[DFT-r2SCAN] Mn-Ga-Al compound Mn3Ga2Al2 in C2/m: lattice parameter a = 8.432 Å, lattice parameter b = 3.726 Å, unit-cell parameter c = 6.300 Å, density ρ = 6.124 g/cm³, mean distance to the closest neighbouring atom = 2.610 Å, β angle of the conventional unit cell = 101.0 deg
[DFT-r2SCAN] tin bismuth selenide (SnBiSe3) in P21/m: computed band gap Eg = 0.00 eV
[WC] ordered Ba0.75Ca0.25 in P-6m2: average DOS within approximately ±0.2 eV of the Fermi level = 1.588 states/eV per atom, avg. Fermi velocity vF = 1.859 10⁵ m/s
[DFT-HSE06] In6NPSb4 in Pmm2, neutral vacant indium site (next to 1 N), vs. pure elements, 24 atoms/cell (remark: doubtful: it includes the strain energy of another functional's geometry): formation energy E_f = 3.42 eV
[DFT (LDA)] Ca-Zn-Ga compound Ca6ZnGa in I4/mmm, (100) face, 5.2 Å thick (remark: doubtful: it includes the strain energy of another functional's geometry): surface energy per unit area = 0.62 J/m2
[optB88-vdW] Y-Pt-Sn compound Y2Pt2Sn in P4/mbm, substitutional silver impurity at the platinum site, sublattice concentration 1/12 (remark: doubtful: it includes the strain energy of another functional's geometry): energy of substitution = 1.54 eV
[SevenNet-l3i5 (machine-learned potential)] Zr2Zn3Sn3 in Pmmm: cell volume per atom = 20.0 Å3/atom
[r²SCAN+SOC] yttrium zinc selenide (Y6ZnSe5) in C2/m, neutral zinc interstitial, vs. pure elements, 36 atoms/cell (remark: doubtful: it includes the strain energy of another functional's geometry): formation energy E_f = 3.00 eV
[DFT-r2SCAN] ordered Mo0.5W0.5Ni3Ga2 in I4/mmm: density ρ = 10.29 g/cm³, mean distance to the closest neighbouring atom = 2.509 Å, lattice parameter a = 3.858 Å, unit-cell parameter c = 19.75 Å, mean W–neighbor distance (12 nearest neighbors) = 2.664 Å, mean Mo–neighbor distance (12 nearest neighbors) = 2.664 Å
[DFT-PBEsol] 6H-SiC in P63mc, Ge substituting for C (site 3 of 3), 1 in 24: computed HOMO-LUMO energy gap ΔEHL = 0.119 eV
[DFT-r2SCAN] IrNi5Zn4 in P4/mmm, (110) surface, 5.6 Å film: electron work function = 4.72 eV
[DFT-PBEsol] ordered In0.2Al0.8P0.2Sb0.8(100) slab in I-4, 4.8 Å thick: surface energy per unit area = 0.89 J/m2
[DFT-r2SCAN] Fe5Pt5Pd2 in C2/m (remark: doubtful: it includes the strain energy of another functional's geometry): E_f = -0.21 eV per atom
[r²SCAN+SOC] IrAu2Zn5 in I4/mmm, (100) surface, 6.0 Å film (remark: doubtful: the cells may differ in a second way, such as a distortion that only some of them made, so their differences needn't come from the stated change): electron work function = 4.61 eV
[DFT-PBEsol] La2Sc2Ge2N in I4/mmm: average DOS within approximately ±0.2 eV of the Fermi level = 0.819 states/eV per atom, G_VRH = 52.33 GPa, Young's modulus E in the Hill approximation = 130.2 GPa, second-order elastic constant C11 = 178.4 GPa, second-order elastic constant C12 = 58.26 GPa, second-order elastic constant C13 = 35.38 GPa
[DFT-HSE06] titanium niobium molybdenum nitride (TiNbMo2N4) in P-6m2, neutral niobium-on-molybdenum antisite defect, vs. pure elements, 32 atoms/cell (remark: doubtful: it includes the strain energy of another functional's geometry): formation energy E_f = -1.42 eV
[r²SCAN+rVV10] rubidium sodium thorium oxide (Rb2Na2ThO4) in C2/m, substitutional calcium impurity at the sodium site, sublattice concentration 1/6: energy of substitution = -1.31 eV
[DFT-PBEsol] TaV2 Laves phase in Fd-3m, substitutional niobium impurity at the tantalum site, sublattice concentration 1/8: average DOS within approximately ±0.4 eV of the Fermi level = 1.308 states/eV per atom
[DFT-r2SCAN] Co-Au-Ag-Sn compound Co2AuAgSn4 in P2/m, neutral cobalt-on-tin antisite defect (next to 2 Ag, 1 Au, 3 Co and 3 Sn), 32 atoms per supercell (remark: doubtful): maximum local spin moment = 2.139 μB
[DFT-HSE06] ordered VW0.5Mo0.5Te4 in P3m1, substitutional niobium impurity at the molybdenum site, sublattice concentration 1/4 (remark: doubtful: the moment doesn't fit the electron count, so bands are partly filled on this k-mesh): computed HOMO-LUMO energy gap ΔEHL = 0.000 eV, net spin magnetic moment per cell = 8.5 μB, maximum local spin moment = 1.402 μB
[MACE-MPA-0 (machine-learned potential)] SrTeO4(001) slab in Pbcn, 7.6 Å thick: surface energy per unit area = 0.86 J/m2
[DFT-r2SCAN] ZrNbCN in P3m1, neutral Nb vacancy, 36-atom cell: avg. 1NN radial relaxation around the defect (+ outward, − inward) = 0.111 Å, largest host-atom relaxation distance = 0.150 Å
[SevenNet-l3i5 (machine-learned potential)] ordered Sb2S0.5Se0.5Te2 in Cm (remark: doubtful: it includes the strain energy of another functional's geometry): E_f = -0.14 eV per atom
[DFT-r2SCAN] hafnium gallium tin nitride (Hf4GaSnN2) in P-6m2, neutral hafnium-on-gallium antisite defect, 32 atoms per supercell: avg. 1NN radial relaxation around the defect (+ outward, − inward) = 0.040 Å, largest host-atom relaxation distance = 0.145 Å